Calculated properties

crystal & symmetry & functional & remark & formation energy per atom [eV atom⁻¹] \\
\hline
ordered Ga$_{0.2}$Al$_{0.8}$As & No. 119 & DFT (PBEsol) & - & -0.41 \\
RuNi$_4$Si$_{10}$ & No. 166 & OFR2 & - & -0.35 \\
Ta$_2$WN$_3$ & No. 187 & DFT (r2SCAN) & - & -0.92 \\
Co$_5$Te$_6$ & No. 148 & DFT (LDA) & doubtful: it includes the strain energy of another functional's geometry & -0.04 \\
SrMg$_2$Ag$_4$ & No. 139 & DFT (PBEsol) & - & -0.24 \\
ordered NbRhAs$_{0.75}$P$_{0.25}$ & No. 6 & PET-MAD-S 1.6 (machine-learned potential) & - & -0.76 \\
BiSb$_7$S$_{12}$ & No. 6 & PBEsol+D3(BJ) & doubtful: it includes the strain energy of another functional's geometry & -0.44 \\
Sr$_2$CaGa$_2$P$_4$ & No. 1 & DFT (PBEsol) & - & -0.89 \\